Relaxed structures from a DFT study of the gas-phase protolysis MoO2(acac)2 + N2H4 → MoO2(NH2NH)(acac) + Hacac; Hacac: acetylacetone (enol), acac: acetylacetonate

They can include metastable forms and fragments. Learned potentials proposed many of the starting structures.

A free molecule (5 C, 10 H, 1 Mo, 2 N and 4 O atoms, singlet), relaxed in ωB97X-D3(BJ):
22
pbc="F F F"
Mo -0.846 -1.888 0.276
C 1 1.444 -2.307
H 1.962 0.974 -2.556
H 0.319 1.273 -3.157
H 1.13 2.525 -2.17
C 0.405 0.769 -1.095
O 0.492 -0.481 -1.036
C -0.214 1.567 -0.089
H -0.236 2.648 -0.224
C -0.702 1.045 1.095
C -1.219 1.94 2.187
H -1.147 3.003 1.923
H -0.649 1.747 3.108
H -2.269 1.679 2.393
O -0.746 -0.217 1.391
N 0.484 -3.139 -0.536
H 0.802 -2.85 -1.457
N 1.294 -2.511 0.465
H 1.682 -3.193 1.104
H 1.985 -1.864 0.105
O -1.488 -2.89 1.452
O -2.04 -1.582 -0.87

The reactants' complex (10 C, 18 H, 1 Mo, 2 N and 6 O atoms, singlet), relaxed in ωB97X-D3(BJ):
37
pbc="F F F"
Mo -1.289 0.351 1.142
C 0.815 -1.716 -2.268
H 0.165 -1.27 -3.042
H 1.012 -2.768 -2.515
H 1.754 -1.145 -2.24
C 0.085 -1.552 -0.965
O 0.108 -0.413 -0.435
C -0.598 -2.667 -0.391
H -0.567 -3.618 -0.922
C -1.194 -2.636 0.853
C -1.77 -3.875 1.48
H -1.273 -4.05 2.446
H -2.838 -3.708 1.687
H -1.652 -4.757 0.838
O -1.296 -1.579 1.606
C 0.751 3.848 -0.413
H 0.479 3.598 -1.451
H 0.014 4.579 -0.048
H 1.754 4.292 -0.392
C 0.664 2.604 0.426
O -0.519 2.081 0.465
C 1.772 2.097 1.083
H 2.72 2.624 0.981
C 1.713 0.957 1.928
C 2.942 0.517 2.681
H 3.167 -0.526 2.412
H 2.719 0.535 3.759
H 3.814 1.15 2.475
O 0.673 0.274 2.108
O -2.516 0.3 -0.003
O -2.008 0.909 2.539
N -1.793 0.322 -3.038
H -2.417 -0.001 -2.302
H -2.356 0.574 -3.841
N -1.096 1.499 -2.612
H -1.654 2.001 -1.926
H -0.283 1.172 -2.102
